{"formula": "TiNb2Mo", "sg": "F-43m, no. 216", "xc": "DFT (LDA)", "volume [Å3/atom]": 16.2}
{"formula": "Cd2HgZn3Te6", "sg": "P31m, no. 157", "xc": "DFT-r2SCAN", "volume [Å3/atom]": 31.7}
{"formula": "Ti3Ru2", "sg": "P4/mmm", "xc": "DFT-PBEsol", "volume [Å3/atom]": 14.6}
{"formula": "MgScAg10", "sg": "Imm2", "xc": "DFT-PBEsol", "volume [Å3/atom]": 17.1}
{"formula": "MgCd2Se2Te", "sg": "P3m1, no. 156", "xc": "DFT-HSE06", "volume [Å3/atom]": 30.1}
{"formula": "HfZrS4", "sg": "Cm", "xc": "PET-OMAD-S+D3(BJ) (machine-learned potential)", "volume [Å3/atom]": 20.7}
{"formula": "Hg3STe2", "sg": "Imm2, no. 44", "xc": "DFT-PBEsol", "volume [Å3/atom]": 31.2}
{"formula": "CaMgF4", "sg": "P4/mmm, no. 123", "xc": "DFT-PBEsol", "volume [Å3/atom]": 11.7}
{"formula": "KAg3ZrSe3S", "sg": "R3m, no. 160", "xc": "LAK", "volume [Å3/atom]": 30.9}
{"formula": "MoPd8", "sg": "I4/mmm, no. 139", "xc": "DFT-r2SCAN", "volume [Å3/atom]": 14.9}
{"formula": "ordered SrHf0.5Ti0.5O3", "sg": "I4/m, no. 87", "xc": "DFT-PBEsol", "volume [Å3/atom]": 12.6}
{"formula": "Cu2HgIn2S5", "sg": "Cm", "xc": "DFT-r2SCAN", "volume [Å3/atom]": 22.1}